DFT results

BaCuScSeS₂ in No. 63
functional: DFT (r2SCAN)
mean Bader effective charge QB of Ba: 1.47 e
mean Bader effective charge QB of Cu: 0.38 e
mean Bader effective charge QB of Sc: 1.85 e
mean Bader effective charge QB of Se: -1.15 e
mean Bader effective charge QB of S: -1.27 e

FrCuFeF₆ in No. 1
functional: r2SCAN+U
mean Bader effective charge QB of Fr: 0.96 e
mean Bader effective charge QB of Cu: 1.45 e
mean Bader effective charge QB of Fe: 2.14 e
mean Bader effective charge QB of F: -0.76 e